Compound; Space group; System; observed; Theory; Theoretical smallest direct gap [eV]
K4CdBi2; R-3m; (11-20) surface, 15.2 Å film; -; N12-SX; 0.658
CuBiS2 (copper bismuth sulfide); Fdd2; (100) facet, 9.5 Å slab; bulk CuBiS2 (Pnma): band gap = 1.65 eV (approximate value); HISS; 1.779
Cs3Au2Br (cesium gold bromide); P4/mmm; -; -; DFT (LDA); 2.298
In2TiF6 (indium titanium fluoride); C2/m; (010) facet, 15.0 Å slab; -; HSEsol; 2.343
Ge3Se4(010) surface; C2/m; 5.6 Å slab; -; hybrid DFT (HSE06); 0.601
CdZn4S2Te3; R3m; -; -; hybrid DFT (HSE06); 1.333
CsPSSe2; Immm; -; -; HISS; 2.820
RbBS2; -; film, in (11-20) orientation,, t ≈ 8 Å, outermost Rb atoms replaced with Na; -; DFT-PBEsol; 2.790
Sn2GeSiO8(010) surface; Imm2; 9.7 Å slab; -; hybrid DFT (HSE06); 2.799
MgCdHgS3 (magnesium cadmium mercury sulfide); Imm2; (010) facet, 4.1 Å slab; -; r2SCAN+rVV10+SOC; 2.222
Tl2SeCl2Br4; I4/m; -; -; hybrid DFT (HSE06); 2.704
Ba2AuP (barium gold phosphide); -; film, in (110) orientation,, thickness t ≈ 8 Å (ordered-cell indices); -; hybrid DFT (HSE06); 0.702